* cubic GaAs (F-43m), C_Ga at the Ga core of the Lomer edge dislocation, Burgers vector 1/2⟨110⟩, line along ⟨110⟩, glide plane (001), core structure: 5/7 ring, one defect per 16.0 Å of line: r2SCAN meta-GGA (remark: the crystal between the cell's cores is strongly sheared) shortest bond length of C at the dislocation core in the +1 charge state 2.03 Å, Loewdin partial charge of the carbon atom at the dislocation core, for overall defect charge +1 -0.50 e, lowest-energy site to core center distance (q = +1) 4.4 Å, excess Voronoi volume of its most stable site in the clean dislocation core, for charge state +1 -10.6 %